First-principles data

When the (001) surface of SrNbO3 [Pnma] (ending in 2 O over O) is calculated with DFT (r2SCAN), the work function Φ is 2.78 eV.
When the (001) surface of Ca4Nb2O9 [P21/c] (ending in half a plane of Ca over O, from the bulk band edges) is calculated with hybrid DFT (HSE06), the IP is 5.03 eV.
When tetragonal Mn4Si7 [#116] is calculated with DFT (r2SCAN), the ΔE_hull is 18 meV/atom, the cohesion energy is 4.39 eV/atom and the calculated density is 5.39 g/cm^3. When it is measured, the density is 5.186 g/cm³ (tetragonal Mn4Si7 type).
When a triclinic Mn4CaSi5O15(01-1) slab [#2] (terminated by half a layer of O, with Mn (out of MnO), O (out of MnO), half a layer of O and Si beneath) is calculated with r2SCAN+U, the local moment on the manganese atoms nearest the surface is 4.03 μB.
We ran DFT (r2SCAN) on an orthorhombic Ni3Co4(011) slab [#71] (terminated by half a layer of Ni, with Ni and Co beneath) and found that its change in distance of the outermost Ni atoms from the slab midplane on relaxation is -0.16 Å.
We ran hybrid DFT (HSE06) on a cristobalite-type BAsO4(112) slab (O-terminated, with BAs beneath, from the bulk band edges) and found that its IP is 11.80 eV.
We ran DFT (r2SCAN) on a tetragonal GaBe2CuS4(101) slab [#121] (terminated by half a layer of Cu, with S beneath) and found that its change in distance of the outermost Cu atoms from the slab midplane on relaxation is -0.63 Å.
When a substitutional indium impurity at the zinc site in wurtzite ZnO [#186] is calculated with hybrid DFT (HSE06), the magnetic moment (q = +1) is 0 μB.